| Compound | System | Functional | Remark | Result |
|---|---|---|---|---|
| 5-monolayer MoS₂ film with AbA BaB AbA BaB AbA stacking order | sites labeled bottom to top, uppercase for anions and lowercase for cations | optB86b-vdW | not checked against measurements | mean electrostatic potential at layer 2's atoms minus layer 1's (from the bottom) 7.6 mV; mean electrostatic potential at layer 3's atoms minus layer 2's (from the bottom) 0.0 mV; mean electrostatic potential at layer 4's atoms minus layer 3's (from the bottom) 0.0 mV; mean electrostatic potential at layer 5's atoms minus layer 4's (from the bottom) -7.6 mV |
| 5-layer stack of WS2 in AbA BcB AbA BcB CaC stacking | sites labeled bottom to top, uppercase for anions and lowercase for cations | optB86b-vdW | not checked against measurements | mean electrostatic potential at layer 2's atoms minus layer 1's (from the bottom) -48.8 mV; mean electrostatic potential at layer 3's atoms minus layer 2's (from the bottom) 56.4 mV; mean electrostatic potential at layer 4's atoms minus layer 3's (from the bottom) -57.3 mV; mean electrostatic potential at layer 5's atoms minus layer 4's (from the bottom) -64.3 mV |
| an 8-layer stack of MoSe2 in AbA BcB CaC AbA BcB CaC AbA BcB stacking | sites lettered from the bottom, anions in capitals | optB86b-vdW | not checked against measurements | mean electrostatic potential at layer 2's atoms minus layer 1's (from the bottom) -42.2 mV; mean electrostatic potential at layer 3's atoms minus layer 2's (from the bottom) -52.4 mV; mean electrostatic potential at layer 4's atoms minus layer 3's (from the bottom) -52.4 mV; mean electrostatic potential at layer 5's atoms minus layer 4's (from the bottom) -52.3 mV; mean electrostatic potential at layer 6's atoms minus layer 5's (from the bottom) -52.3 mV; mean electrostatic potential at layer 7's atoms minus layer 6's (from the bottom) -52.5 mV |
| a 4-layer stack of BN in Ab Bc Ab Ba stacking | sites lettered from the bottom, anions in capitals | HSE06 on r²SCAN+rVV10 geometries | not checked against measurements | mean electrostatic potential at layer 2's atoms minus layer 1's (from the bottom) 130.2 mV; mean electrostatic potential at layer 3's atoms minus layer 2's (from the bottom) -111.4 mV; mean electrostatic potential at layer 4's atoms minus layer 3's (from the bottom) -23.3 mV |
| 5-layer stack of WSe2 in AbA BcB CbC AcA CbC stacking | sites labeled bottom to top, uppercase for anions and lowercase for cations | HSE06 on r²SCAN+rVV10 geometries | not checked against measurements | mean electrostatic potential at layer 2's atoms minus layer 1's (from the bottom) -36.6 mV; mean electrostatic potential at layer 3's atoms minus layer 2's (from the bottom) 0.2 mV; mean electrostatic potential at layer 4's atoms minus layer 3's (from the bottom) 44.1 mV; mean electrostatic potential at layer 5's atoms minus layer 4's (from the bottom) -50.9 mV |